Simulation summary

According to Boltzmann equation in PET-MAD, on a structure that the potential relaxed and DFT didn't, trigonal LuLi3As2 (space group P-3m1) (temperature: 300) has a relative coherence contribution to the lattice thermal conductivity at 300 K (BTE, machine-learned potential) of 4 %, a four-phonon scattering fraction for heat-carrying phonons at 300 K (BTE, MLIP) of 11 % and a κ-weighted median phonon MFP (MLIP, BTE, 300 K) of 57.8 nm.
At the Boltzmann equation in PET-OMAD, on a structure that the potential relaxed and DFT didn't level, orthorhombic PtK2As2 (space group Cmcm) (temperature: 300) shows a relative coherence contribution to the lattice thermal conductivity at 300 K (BTE, machine-learned potential) of 15 %, a four-phonon scattering fraction for heat-carrying phonons at 300 K (BTE, MLIP) of 11 % and a κ-weighted median phonon MFP (MLIP, BTE, 300 K) of 9.3 nm.
At the Boltzmann equation in PET-MAD, on a structure that the potential relaxed and DFT didn't level, rhombohedral Ag3Rb3P2 (space group R-3m) (temperature: 300) shows a relative coherence contribution to the lattice thermal conductivity at 300 K (BTE, machine-learned potential) of 19 %, a four-phonon scattering fraction for heat-carrying phonons at 300 K (BTE, MLIP) of 19 % and a κ-weighted median phonon MFP (MLIP, BTE, 300 K) of 9.3 nm.
At the Boltzmann equation in PET-MAD, on a structure that the potential relaxed and DFT didn't level, BaHfS3 (space group Pnma) (temperature: 300) shows a relative coherence contribution to the lattice thermal conductivity at 300 K (BTE, machine-learned potential) of 16 %, a four-phonon scattering fraction for heat-carrying phonons at 300 K (BTE, MLIP) of 9 % and a κ-weighted median phonon MFP (MLIP, BTE, 300 K) of 8.1 nm.
At the Boltzmann equation in PET-MAD, on a structure that the potential relaxed and DFT didn't level, trigonal InBi2NaO6 (space group P3) (temperature: 300) shows a relative coherence contribution to the lattice thermal conductivity at 300 K (BTE, machine-learned potential) of 24 %, a four-phonon scattering fraction for heat-carrying phonons at 300 K (BTE, MLIP) of 7 % and a κ-weighted median phonon MFP (MLIP, BTE, 300 K) of 29.2 nm.
At the Boltzmann equation in PET-MAD, on a structure that the potential relaxed and DFT didn't level, orthorhombic Li2CsSb (space group Pmmn) (temperature: 300) shows a relative coherence contribution to the lattice thermal conductivity at 300 K (BTE, machine-learned potential) of 6 %, a four-phonon scattering fraction for heat-carrying phonons at 300 K (BTE, MLIP) of 30 % and a κ-weighted median phonon MFP (MLIP, BTE, 300 K) of 8.7 nm.
According to Boltzmann equation in PET-MAD, on a structure that the potential relaxed and DFT didn't, hexagonal CaLiAs (space group P-6m2) (temperature: 300, grain: 50) has a relative coherence contribution to the lattice thermal conductivity at 300 K (BTE, machine-learned potential) of 2 %, a four-phonon scattering fraction for heat-carrying phonons at 300 K (BTE, MLIP) of 15 %, a κ-weighted median phonon MFP (MLIP, BTE, 300 K) of 10.9 nm and a direction-averaged κ_L for 50 nm grains at 300 K from the phonon BTE with an MLIP of 2.33 W/m-K.
At the Boltzmann equation in PET-MAD, on a structure that the potential relaxed and DFT didn't level, orthorhombic Cs2AsP (space group P212121) (temperature: 300) shows a relative coherence contribution to the lattice thermal conductivity at 300 K (BTE, machine-learned potential) of 21 %, a four-phonon scattering fraction for heat-carrying phonons at 300 K (BTE, MLIP) of 17 % and a κ-weighted median phonon MFP (MLIP, BTE, 300 K) of 6.4 nm.
According to Boltzmann equation in PET-MAD, on a structure that the potential relaxed and DFT didn't, monoclinic AcBO3 (space group P21/m) (temperature: 300) has a relative coherence contribution to the lattice thermal conductivity at 300 K (BTE, machine-learned potential) of 9 %, a four-phonon scattering fraction for heat-carrying phonons at 300 K (BTE, MLIP) of 9 % and a κ-weighted median phonon MFP (MLIP, BTE, 300 K) of 14.7 nm.
According to Boltzmann equation in PET-MAD, on a structure that the potential relaxed and DFT didn't, CdSnF6 (space group R-3) (temperature: 300) has a relative coherence contribution to the lattice thermal conductivity at 300 K (BTE, machine-learned potential) of 13 %, a four-phonon scattering fraction for heat-carrying phonons at 300 K (BTE, MLIP) of 24 % and a κ-weighted median phonon MFP (MLIP, BTE, 300 K) of 11.0 nm.
According to Boltzmann equation in PET-MAD, on a structure that the potential relaxed and DFT didn't, orthorhombic ZrInAgS4 (space group Imma) (temperature: 300) has a relative coherence contribution to the lattice thermal conductivity at 300 K (BTE, machine-learned potential) of 20 %, a four-phonon scattering fraction for heat-carrying phonons at 300 K (BTE, MLIP) of 15 % and a κ-weighted median phonon MFP (MLIP, BTE, 300 K) of 9.7 nm.
According to Boltzmann equation in PET-OMAD, on a structure that the potential relaxed and DFT didn't, KCuO2 (space group Cmcm) (temperature: 300) has a relative coherence contribution to the lattice thermal conductivity at 300 K (BTE, machine-learned potential) of 6 %, a four-phonon scattering fraction for heat-carrying phonons at 300 K (BTE, MLIP) of 18 % and a κ-weighted median phonon MFP (MLIP, BTE, 300 K) of 6.1 nm.
According to Boltzmann equation in PET-MAD, on a structure that the potential relaxed and DFT didn't, PtZrSe4 (space group R-3m) (temperature: 300) has a relative coherence contribution to the lattice thermal conductivity at 300 K (BTE, machine-learned potential) of 0.0 %, a four-phonon scattering fraction for heat-carrying phonons at 300 K (BTE, MLIP) of 5 % and a κ-weighted median phonon MFP (MLIP, BTE, 300 K) of 108.5 nm.
According to Boltzmann equation in PET-MAD, on a structure that the potential relaxed and DFT didn't, tetragonal sodium lanthanum oxide (NaLaO2) (space group I41/amd) (temperature: 300) has a relative coherence contribution to the lattice thermal conductivity at 300 K (BTE, machine-learned potential) of 7 %, a four-phonon scattering fraction for heat-carrying phonons at 300 K (BTE, MLIP) of 18 % and a κ-weighted median phonon MFP (MLIP, BTE, 300 K) of 30.8 nm.
According to Boltzmann equation in PET-MAD, on a structure that the potential relaxed and DFT didn't, trigonal Nb2Li2TeS3 (space group P3m1) (temperature: 300) has a relative coherence contribution to the lattice thermal conductivity at 300 K (BTE, machine-learned potential) of 1 %, a four-phonon scattering fraction for heat-carrying phonons at 300 K (BTE, MLIP) of 6 % and a κ-weighted median phonon MFP (MLIP, BTE, 300 K) of 30.2 nm.
According to Boltzmann equation in PET-MAD, on a structure that the potential relaxed and DFT didn't, spinel Sc2MgTe4 (temperature: 300, grain: 50) has a relative coherence contribution to the lattice thermal conductivity at 300 K (BTE, machine-learned potential) of 4 %, a four-phonon scattering fraction for heat-carrying phonons at 300 K (BTE, MLIP) of 8 %, a κ-weighted median phonon MFP (MLIP, BTE, 300 K) of 85.5 nm and a direction-averaged κ_L for 50 nm grains at 300 K from the phonon BTE with an MLIP of 1.77 W/m-K.
At the Boltzmann equation in PET-MAD, on a structure that the potential relaxed and DFT didn't level, tetragonal Pd2Li2O3 (space group P42/nmc) (temperature: 300) shows a relative coherence contribution to the lattice thermal conductivity at 300 K (BTE, machine-learned potential) of 6 %, a four-phonon scattering fraction for heat-carrying phonons at 300 K (BTE, MLIP) of 10 % and a κ-weighted median phonon MFP (MLIP, BTE, 300 K) of 16.4 nm.
At the Boltzmann equation in PET-OMat, on a structure that the potential relaxed and DFT didn't level, orthorhombic CdYbNa2Sb2 (space group Pmc21) (temperature: 300) shows a relative coherence contribution to the lattice thermal conductivity at 300 K (BTE, machine-learned potential) of 24 %, a four-phonon scattering fraction for heat-carrying phonons at 300 K (BTE, MLIP) of 14 % and a κ-weighted median phonon MFP (MLIP, BTE, 300 K) of 11.6 nm.
According to Boltzmann equation in PET-OMat, on a structure that the potential relaxed and DFT didn't, trigonal Th3CuPO5 (space group P3m1) (temperature: 300) has a relative coherence contribution to the lattice thermal conductivity at 300 K (BTE, machine-learned potential) of 4 %, a four-phonon scattering fraction for heat-carrying phonons at 300 K (BTE, MLIP) of 3 % and a κ-weighted median phonon MFP (MLIP, BTE, 300 K) of 48.8 nm.
At the Boltzmann equation in PET-MAD, on a structure that the potential relaxed and DFT didn't level, tetragonal SnBaNa2S4 (space group I-42d) (temperature: 300) shows a relative coherence contribution to the lattice thermal conductivity at 300 K (BTE, machine-learned potential) of 25 %, a four-phonon scattering fraction for heat-carrying phonons at 300 K (BTE, MLIP) of 11 % and a κ-weighted median phonon MFP (MLIP, BTE, 300 K) of 10.3 nm.
According to Boltzmann equation in PET-MAD, on a structure that the potential relaxed and DFT didn't, monoclinic In2Ba3P4 (space group C2/c) (temperature: 300) has a relative coherence contribution to the lattice thermal conductivity at 300 K (BTE, machine-learned potential) of 9 %, a four-phonon scattering fraction for heat-carrying phonons at 300 K (BTE, MLIP) of 8 % and a κ-weighted median phonon MFP (MLIP, BTE, 300 K) of 31.8 nm.
At the Boltzmann equation in PET-MAD, on a structure that the potential relaxed and DFT didn't level, tetragonal Cu2SrO2 (space group I41/amd) (temperature: 300) shows a relative coherence contribution to the lattice thermal conductivity at 300 K (BTE, machine-learned potential) of 16 %, a four-phonon scattering fraction for heat-carrying phonons at 300 K (BTE, MLIP) of 21 % and a κ-weighted median phonon MFP (MLIP, BTE, 300 K) of 6.7 nm.
According to Boltzmann equation in PET-MAD, on a structure that the potential relaxed and DFT didn't, tetragonal BeCu2SiSe4 (space group I-4) (temperature: 300) has a relative coherence contribution to the lattice thermal conductivity at 300 K (BTE, machine-learned potential) of 2 %, a four-phonon scattering fraction for heat-carrying phonons at 300 K (BTE, MLIP) of 11 % and a κ-weighted median phonon MFP (MLIP, BTE, 300 K) of 129.7 nm.
At the Boltzmann equation in PET-MAD, on a structure that the potential relaxed and DFT didn't level, orthorhombic InAuCs2P2 (space group Ibam) (temperature: 300) shows a relative coherence contribution to the lattice thermal conductivity at 300 K (BTE, machine-learned potential) of 10 %, a four-phonon scattering fraction for heat-carrying phonons at 300 K (BTE, MLIP) of 14 % and a κ-weighted median phonon MFP (MLIP, BTE, 300 K) of 14.9 nm.
At the Boltzmann equation in PET-MAD, on a structure that the potential relaxed and DFT didn't level, FeSbS (space group P21/c) (temperature: 300) shows a relative coherence contribution to the lattice thermal conductivity at 300 K (BTE, machine-learned potential) of 1 %, a four-phonon scattering fraction for heat-carrying phonons at 300 K (BTE, MLIP) of 2 % and a κ-weighted median phonon MFP (MLIP, BTE, 300 K) of 97.4 nm.
According to Boltzmann equation in PET-MAD, on a structure that the potential relaxed and DFT didn't, monoclinic aluminum orthotantalate (AlTaO4) (space group P2/c) (temperature: 300) has a relative coherence contribution to the lattice thermal conductivity at 300 K (BTE, machine-learned potential) of 4 %, a four-phonon scattering fraction for heat-carrying phonons at 300 K (BTE, MLIP) of 3 % and a κ-weighted median phonon MFP (MLIP, BTE, 300 K) of 34.6 nm.
According to Boltzmann equation in PET-MAD, on a structure that the potential relaxed and DFT didn't, rhombohedral GaLiRb2F6 (space group R-3m) (temperature: 300) has a relative coherence contribution to the lattice thermal conductivity at 300 K (BTE, machine-learned potential) of 27 %, a four-phonon scattering fraction for heat-carrying phonons at 300 K (BTE, MLIP) of 14 % and a κ-weighted median phonon MFP (MLIP, BTE, 300 K) of 11.0 nm.
According to Boltzmann equation in PET-MAD, on a structure that the potential relaxed and DFT didn't, triclinic Cu2TaRb5P4 (space group P-1) (temperature: 300) has a relative coherence contribution to the lattice thermal conductivity at 300 K (BTE, machine-learned potential) of 30 %, a four-phonon scattering fraction for heat-carrying phonons at 300 K (BTE, MLIP) of 10 % and a κ-weighted median phonon MFP (MLIP, BTE, 300 K) of 8.5 nm.
According to Boltzmann equation in PET-MAD, on a structure that the potential relaxed and DFT didn't, orthorhombic AlNaK2P2 (space group Ibam) (temperature: 300) has a relative coherence contribution to the lattice thermal conductivity at 300 K (BTE, machine-learned potential) of 5 %, a four-phonon scattering fraction for heat-carrying phonons at 300 K (BTE, MLIP) of 9 % and a κ-weighted median phonon MFP (MLIP, BTE, 300 K) of 21.6 nm.
At the Boltzmann equation in PET-MAD, on a structure that the potential relaxed and DFT didn't level, CuTaO3 (space group R-3c) (temperature: 300) shows a relative coherence contribution to the lattice thermal conductivity at 300 K (BTE, machine-learned potential) of 14 %, a four-phonon scattering fraction for heat-carrying phonons at 300 K (BTE, MLIP) of 16 % and a κ-weighted median phonon MFP (MLIP, BTE, 300 K) of 5.6 nm.
According to Boltzmann equation in PET-MAD, on a structure that the potential relaxed and DFT didn't, hexagonal BaRbSb (space group P63/mmc) (temperature: 300) has a relative coherence contribution to the lattice thermal conductivity at 300 K (BTE, machine-learned potential) of 9 %, a four-phonon scattering fraction for heat-carrying phonons at 300 K (BTE, MLIP) of 14 % and a κ-weighted median phonon MFP (MLIP, BTE, 300 K) of 8.9 nm.
At the Boltzmann equation in PET-MAD, on a structure that the potential relaxed and DFT didn't level, orthorhombic InCuCs2P2 (space group Ibam) (temperature: 300) shows a relative coherence contribution to the lattice thermal conductivity at 300 K (BTE, machine-learned potential) of 14 %, a four-phonon scattering fraction for heat-carrying phonons at 300 K (BTE, MLIP) of 15 % and a κ-weighted median phonon MFP (MLIP, BTE, 300 K) of 8.6 nm.